DFT results

compound  symmetry  case  theory  defect emission linewidth (FWHM) at T = 300 K [eV]  HR factor of the defect
AgMoO2(PO4)  P21/c  Sb on Mo's site  the study of a defect (r²SCAN, along one configuration coordinate)  0.44  7.9
zinc-blende aluminum phosphide  -  Ag_{Al} defect  the study of a defect (r²SCAN, along one configuration coordinate)  0.25  3.8
monoclinic HfO2  P21/c  La on Hf's site  the study of a defect (r²SCAN, along one configuration coordinate)  0.69  22.7
YAM (YAM)  -  Be_{Al} defect  the study of a defect (r²SCAN, along one configuration coordinate)  0.86  27.2